| crystal | symmetry | system | method | remark | result |
|---|---|---|---|---|---|
| PbSeO3 | P21/m | (001) surface, 12.8 Å film | r²SCAN | - | surface formation energy 0.18 J m-2 |
| nickel monoaluminide | R-3m | Zn on the Al site, site fraction 1/16 | GGA-PBEsol | - | a 2.696 angstrom; c-axis lattice parameter 11.60 angstrom; average distance from the dopant site to its 12 nearest neighbors 2.588 angstrom; ΔV_atom/V_atom -0.293 % |
| AuCu2Sn | Cmcm | (110) surface, 10.0 Å film | GGA-PBE | doubtful: it includes the strain energy of another functional's geometry | surface formation energy 0.48 J m-2 |
| Sr2CrO4Cl | Pbcm | neutral C interstitial, 32-atom supercell | GGA-PBEsol | - | computed widest DOS gap near the Fermi level E_F 1.606 eV; computed energy separation between the highest filled and lowest empty states 0.000 eV |
| CsPb2Br5 | I4/mcm | neutral Br-site vacancy (4-fold site), pure-element reservoirs, 32-atom supercell | PET-MAD-S 1.6+D3(BJ) (machine-learned potential) | - | defect formation energy 2.97 eV |
| MnP-type PdGe | Pnma | - | GGA-PBEsol | doubtful: it includes the strain energy of another functional's geometry | formation energy per atom -0.51 eV per atom |
| KYF4 | R-3m | (11-20) surface, 8.1 Å film | GGA-PBE | - | ⟨d_NN⟩ 2.263 angstrom; extent of the slab's atomic coordinates along the surface normal 6.453 angstrom; separation of the closest pair of atoms 2.127 angstrom |
| Pb3S2Se | P-1 | neutral S vacancy (site 1 of 3), 36-atom cell, from the pure elements | GGA-PBEsol | - | defect formation energy 2.27 eV |
| ordered Ta0.75Nb0.25 | Fm-3m | W on the Ta site (next to 4 Nb and 4 Ta), site fraction 1/24 | WC | - | near-Fermi-level density of states (DOS, window half-width ≈ 0.4 eV) 1.284 states/eV per atom |
| WMoS3Se | P3m1 | Fe on the Mo site, site fraction 1/4 | PET-OMat-S+D3(BJ) (machine-learned potential) | - | substitution energy 2.46 eV |
| GeSc2Te2S2 | I-4m2 | - | r²SCAN | doubtful: it includes the strain energy of another functional's geometry | formation energy per atom -1.08 eV per atom |
| rubidium hexafluoroarsenate(V) | R-3 | (11-20) face, thickness t = 3.8 Å | r²SCAN | - | surface formation energy 0.13 J m-2 |
| Ti3SeS2(010) surface | Cm | thickness t = 6.5 Å | RPBE | - | E_vac − E_CBM 3.38 eV |
| HfZrSe2Te2 | Pm | - | rev-vdW-DF2 | - | near-Fermi-level density of states (DOS, window half-width ≈ 0.4 eV) 0.232 states/eV per atom |
| NbWTe4 | Cm | two-dimensional (2D) nanosheet, 2-layer stack | PBE+D3(BJ) | - | cleaving energy 0.67 J m-2 |
| Na14Mn2O9 | P-3 | H on the O site (site 3 of 3), site fraction 1/9 | GGA-PBEsol | - | substitution energy 4.23 eV |
| Ni2Cu(11-20) surface | P-3m1 | thickness t = 6.3 Å | PET-OMat-S (machine-learned potential) | - | surface formation energy 2.22 J m-2 |
| TiSnS4 | Imma | In on the Sn site, site fraction 1/6 | PET-OMAD-S+D3(BJ) (machine-learned potential) | - | substitution energy 0.50 eV |
| Ir3Pt | Pm-3m | - | PET-OMat-S (machine-learned potential) | - | volume per atom 14.8 Å3/atom |
| TiAlSi | Fdd2 | - | r²SCAN | - | a 4.928 angstrom; lattice parameter b 8.852 angstrom; c-axis lattice parameter 8.364 angstrom; D_calc 3.748 g cm⁻³; ⟨d_NN⟩ 2.619 angstrom; mean nearest-neighbour (NN) distance of aluminum for a coordination number of 10 2.744 angstrom |
| ZrAlN2 | P-3m1 | C substituting for N, 12.5% C | GGA-PBE | - | near-Fermi-level density of states (DOS, window half-width ≈ 0.4 eV) 0.235 states/eV per atom |
| YTaMo4 | F-43m | - | MACE-MPA-0 (machine-learned potential) | - | bulk modulus K 171 GPa |
| argutite (germanium(IV) oxide) | - | (100) face, thickness t = 11.1 Å | PBEsol+D3(BJ) | doubtful: it includes the strain energy of another functional's geometry | surface formation energy 1.55 J m-2 |
| Zn5S3TeSe | P1 | - | HSE06@PBE | - | computed electronic band gap 2.72 eV |